Simulation summary

compound & space group & case & theory & remark & result \\
\hline
Si-I & - & Sn_Si-C_Si complex, charge 0, atom: Sn with 1 C at 2.28 Å and 3 Si at 2.57 Å, part of the defect & r2SCAN ΔSCF & such values missed their lab check, which had only other elements; one k-point can split like atoms by about 0.3 eV & ΔE_B(Sn 3d) relative to Sn_Si (q = 0) 0.41 eV; initial-state Sn 3d binding-energy shift with respect to the Sn_Si defect with charge 0 0.34 eV; final-state contribution to the Sn 3d core-level shift relative to Sn on the Si site in charge state 0 0.07 eV \\
wurtzite ZnO & P6₃mc & Sn_Zn-N_O complex, charge +1, atom: Sn with 1 N at 1.97 Å and 3 O at 2.00 to 2.02 Å, part of the defect & r2SCAN ΔSCF & such values missed their lab check, which had only other elements & ΔE_B(Sn 3d) relative to Sn_Zn (q = +2) -1.04 eV; initial-state Sn 3d binding-energy shift with respect to the Sn_Zn defect with charge +2 -1.00 eV; final-state contribution to the Sn 3d core-level shift relative to Sn on the Zn site in charge state +2 -0.04 eV \\
cassiterite (SnO₂) & - & Pt_Sn defect, charge 0, atom: Sn with 6 O at 2.05 to 2.07 Å, 3.2 Å from the defect & PBEsol ΔSCF on r2SCAN geometries & such values missed their lab check, which had only other elements & binding-energy shift of the Sn 3d photoemission peak from its position in the defect-free material -0.10 eV \\
InGaZnO₄ & P2/m & Sn_Ga-N_O complex, Ga and Zn ordered in rows, charge 0, on the O site with 2 Ga at 1.88 to 2.15 Å and 2 Zn at 1.97 Å, atom: Sn with 4 O at 1.99 to 2.05 Å and 1 N at 2.06 Å, part of the defect & HSE06 ΔSCF on r2SCAN geometries & such values missed their lab check, which had only other elements & ΔE_B(Sn 3d) relative to Sn_Ga (q = +1) -1.05 eV \\